Crystal, Space group, Case, Method, Result
Al3 Cu5, "Cmmm, no. 65", -, DFT-PBEsol, lowest optical phonon at the zone centre (negative if imaginary) 65.32 cm⁻¹
FePt2Ni, P4/mmm, -, DFT-HSE06, lowest optical phonon at the zone centre (negative if imaginary) 103.8 cm⁻¹
Li3 S3 Sc2 Te3 Y1, "P31m, no. 157", -, DFT-PBEsol, lowest optical phonon at the zone centre (negative if imaginary) 58.59 cm⁻¹
Mg1 O1 Y3, "Pmmm, no. 47", -, DFT-HSE06, lowest optical phonon at the zone centre (negative if imaginary) 98.72 cm⁻¹
Cr1 Mo1 Ta4 Ti4, "P-1, no. 2", -1.2% biaxial strain in the (001) plane, DFT-PBEsol, lowest optical phonon at the zone centre (negative if imaginary) 91.40 cm⁻¹
Nb1 O4 Sb1, "Cmc21, no. 36", +1.6% biaxial strain in the (001) plane, DFT-HSE06, lowest optical phonon at the zone centre (negative if imaginary) 58.53 cm⁻¹
Ga1 In1 Sr1, "P3m1, no. 156", -, DFT-PBEsol, lowest optical phonon at the zone centre (negative if imaginary) 39.84 cm⁻¹
ordered Cd0.25Zn0.75Te, "Pmm2, no. 25", -, DFT-r2SCAN, lowest optical phonon at the zone centre (negative if imaginary) 39.95 cm⁻¹; mean lattice thermal conductivity at 300 K 7.670 W/(m K); mean lattice thermal conductivity at 300 K with a single isotope of each element 7.864 W/(m K)
Be1 Mg1 Te4 Zn2, "R3m, no. 160", -1.6% biaxial strain in the (10-10) plane, DFT-r2SCAN, lowest optical phonon at the zone centre (negative if imaginary) 32.64 cm⁻¹
Al1 B2 Ga2 N5, "Cm, no. 8", -, DFT-r2SCAN, lowest optical phonon at the zone centre (negative if imaginary) 163.8 cm⁻¹
As2 B1 Ga3 Sb2, "Pmm2, no. 25", -, DFT-r2SCAN, lowest optical phonon at the zone centre (negative if imaginary) 54.22 cm⁻¹
Fe1 Hf4 Ni1, "P4/mmm, no. 123", -, DFT-r2SCAN, lowest optical phonon at the zone centre (negative if imaginary) 47.04 cm⁻¹